Calculated properties

La3Ga5O12 (Ia-3d) | HSE06 | computed energy band gap 4.77 eV
Fe5O2F8 (#14) | r²SCAN+U | computed energy band gap 1.07 eV
Rb3LiV2Cl9 (#12) | HSE06 | computed energy band gap 0.51 eV
La5Ni2Te (#140) | r2SCAN | computed energy band gap 0.00 eV
NdFe4Sb12 (#204) | r2SCAN (remark: 4f levels left out) | computed energy band gap 0.00 eV
K2Li2SrF7 (#12) | r2SCAN | computed energy band gap 0.16 eV
CaMg3GeN4 (#88) | HSE06 | computed energy band gap 3.40 eV
Zr2Pd2GaSb (#122) | r2SCAN | computed energy band gap 0.65 eV
CoPt5P (#123) | HSE06 | computed energy band gap 0.00 eV
Na3IrH6 (#62) | HSE06 | computed energy band gap 4.66 eV
Cs2AuTaS4 (#70) | HSE06 | computed energy band gap 3.17 eV
LaY2Sn (#123) | r2SCAN | computed energy band gap 0.00 eV
Mn2Cm3Sb3O14 (#166) | HSE06 | computed energy band gap 2.24 eV
cubic rubidium tetrahydroborate (#216) | r2SCAN | computed energy band gap 6.49 eV
Nb3WS6 (#182) | HSE06 | computed energy band gap 0.23 eV
LiBeAs (#129) | GW (G0W0@r²SCAN) | computed energy band gap 2.07 eV
YAgGe (#216) | HSE06 | computed energy band gap 0.00 eV
Ti3MnFe4 (#123) | r2SCAN | computed energy band gap 0.00 eV
Ba3Lu2O5S (#123) | HSE06 | computed energy band gap 3.94 eV
Ra(OH)2·H2O (#26) | HSE06 | computed energy band gap 5.50 eV
GaVI4 (#10) | HSE06 | computed energy band gap 0.13 eV
KLaSiS4 (#4) | HSE06 | computed energy band gap 3.62 eV
Sr2ZnGa (#11) | r2SCAN | computed energy band gap 0.00 eV
Li3CaP2 (#71) | r2SCAN | computed energy band gap 1.16 eV